formula  symmetry  case  method  remark  result
amorphous In-Ga-Zn oxide (In:Ga:Zn = 2:1:3)  -  O atom (bonded to 1 Ga and 3 Zn; 3.59 Å from the defect) at an O vacancy holding two H (charge +2; as one H on metal and a hydroxyl; the missing O was bonded to 3 In and 1 Zn; nearest metals In at 2.1 Å, In at 2.1 Å, Zn at 2.5 Å, In at 2.6 Å and Zn at 3.2 Å)  LAK on r2SCAN geometries  such values missed their lab check; a learned potential made the glass  ¹⁷O quadrupolar coupling constant C_Q -3.04 MHz
Si self-diffusion along the Σ3 (111)[1-10] symmetric tilt grain boundary in diamond-cubic Si  -  charge state of the defect: 0  HSE06  not checked against measurements  silicon vacancy migration barrier in the [1-10] direction 0.40 eV; silicon vacancy migration barrier in the [11-2] direction 0.40 eV
SiH3OCH(CH3)2 adsorbed on Si/Ti-terminated Ti5Si3(0001)  -  -  RPBE//rev-vdW-DF2  the same calculation in rev-vdW-DF2 missed its lab check on binding energies; the program warned about an electronic state  harmonic Gibbs free energy of adsorption at 10 Pa and 200 °C -0.29 eV; harmonic Gibbs free energy of adsorption at 10 Pa and 300 °C 0.01 eV; harmonic Gibbs free energy of adsorption at 10 Pa and 400 °C 0.31 eV
Ge diffusion along the coincidence interface of Ru(0001) with Ti-terminated TiN(111)  -  surface cell ratio 16:13, misorientation 13.9°, ε1 = 0.3% and ε2 = 0.3% in TiN  r²SCAN  this method missed its lab check; an idealized interface  energy of the segregated solute minus that at its most stable site in bulk Ru -0.69 eV
2H-WSe2  P63/mmc  P on Se's site, 2H polytype, at the measured lattice, charge -1, C3v symmetry  HSE06  -  average P–W bond length over 3 bonds to the defect P 2.433 Å
wurtzite AlN with Be on 4.17% of the cation sites and Ti on 4.17% of the cation sites  -  stress-free, one quasi-random Al44Be2Ti2N48 cell  LDA  -  ε_⊥(0) relative to c at fixed strain 8.57; static relative permittivity ε_r along c at constant strain 10.40
amorphous In-Zn oxide (In:Zn = 1:2)  -  O atom (bonded to 1 In and 2 Zn; 2.53 Å from the defect) at an O vacancy with two H 4.1 and 4.2 Å away (charge 0; as two H on metals; the missing O was bonded to 4 In; the metals nearest to the vacant site are In at 2.3 Å, In at 2.6 Å, In at 2.6 Å, In at 2.8 Å and Zn at 3.0 Å)  r²SCAN  not checked against measurements; a learned potential made the glass; with the core hole its sign may differ  initial-state O 1s core-level binding energy shift relative to the O average in the defect-free film 0.08 eV; initial-state O 1s core-level binding energy shift relative to the same atom in the defect-free structure -0.12 eV
metal-ferroelectric-metal stack of (001)-oriented P4mm KNbO₃ and Au(001) electrodes at zero bias  -  thickness 16 cation planes, terminations NbO₂ (bottom) and KO (top), fcc Au strained to fit the film, abrupt monodomain, upward polarization reached by spontaneous reversal of an initially downward one, plane 1 at the bottom interface  r2SCAN+rVV10  not checked against measurements  out-of-plane polar displacement of cations relative to anions in cation layer 13 0.20 Å; out-of-plane polar displacement of cations relative to anions in cation layer 14 0.15 Å; out-of-plane polar displacement of cations relative to anions in cation layer 15 0.20 Å; out-of-plane polar displacement of cations relative to anions in cation layer 16 0.04 Å